Computed values

HSE06 run on monoclinic Rb4Ge3B6O17 (space group No. 9) finished: computed band gap Eg = 5.93 eV
r2SCAN run on Y2PtAl3 (space group P63/mmc) finished: mean imaginary dielectric constant ε₂ due to interband transitions at wavelengths of 800 to 2500 nm = 29
r2SCAN run on Y2Ir3Al9 (space group Cmcm), 193Ir Mössbauer spectrum finished: average Mössbauer isomer shift (IS) referenced to iridium metal = 0.41 mm/s
r2SCAN run on hexagonal Zr3NiRhCuAl3 (space group No. 174) finished: spectral reflectance R(λ) at 450 nm = 50 %, spectral reflectance R(λ) at 550 nm = 59 %, spectral reflectance R(λ) at 633 nm = 58 %, spectral reflectance R(λ) at 650 nm = 59 %
r2SCAN run on monoclinic KGdP2O7 (space group No. 5) finished: E above hull = 47 meV/atom, cohesive energy of the solid = 5.70 eV/atom, density = 3.95 g/cc
r2SCAN run on orthorhombic Ca2Ni2Ge (space group No. 43) finished: volume = 19.1 A^3/atom
r2SCAN+rVV10 run on Ca2InBi3 (space group C2/c) finished: interband part of Im ε(ω) at a photon energy of 3 eV = 12, interband part of Im ε(ω) at a photon energy of 5 eV = 5.0
r2SCAN run on tetragonal ordered Zr0.5Ti0.5Fe (space group No. 123) finished: Re(ε) at 633 nm = 2.6, imaginary relative permittivity (2nk) at 633 nm = 19
r2SCAN run on orthorhombic Na3CrN3 (space group No. 36) finished: average QTAIM charge of Na = 0.85 e, average QTAIM charge of Cr = 1.76 e, average QTAIM charge of N = -1.44 e
r2SCAN run on monoclinic La6C2NF3 (space group No. 12) finished: worst-axis resistivity scaling figure of merit ρ0 × λ = 28.2 ×10⁻¹⁶ Ω m²
r2SCAN run on rhombohedral Sc4RhAgAu2 (space group No. 166) finished: computed band gap with SOC = 0.00 eV
r2SCAN run on tetragonal Cr3NiPt12 (space group No. 123) finished: Cr 3d electron count per atom (filled states) = 4.9, normalized first moment of the occupied Cr 3d projected density of states about EF = -2.24 eV, Ni 3d electron count per atom (filled states) = 8.7, normalized first moment of the occupied Ni 3d projected density of states about EF = -1.97 eV, Pt 5d electron count per atom (filled states) = 8.9, normalized first moment of the occupied Pt 5d projected density of states about EF = -3.67 eV